crystal; system; method; remark; segregation energy E_seg relative to the centre of the film (negative if favourable) [eV per La]
a free-standing (101) film of 6 cation layers cut from tetragonal (P42/nmc) ZrO2; indexed on a 3.6 × 3.6 × 5.2 Å cell, with 2 H2O taken up on each face, doped with 2 La for Zr and 1 O vacancy per 45 Å² cell, dopants in the outermost cation layer; r2SCAN on r2SCAN+rVV10 geometries; "the same calculation in r2SCAN+rVV10 missed its lab check; includes a lasting rearrangement of the host"; -0.663
a free-standing (010) film of 6 cation layers cut from polar orthorhombic (Pca21) HfO2; polar axis c, 2×1 cell, bare, doped with 2 La for Hf and 1 O vacancy per 53 Å² cell, dopants in the outermost cation layer at the face with the higher vacuum level before doping; r2SCAN on r2SCAN+rVV10 geometries; "the same calculation in r2SCAN+rVV10 missed its lab check; includes a lasting rearrangement of the host; includes the doped film's leaving its phase with the dopants in the middle"; -0.306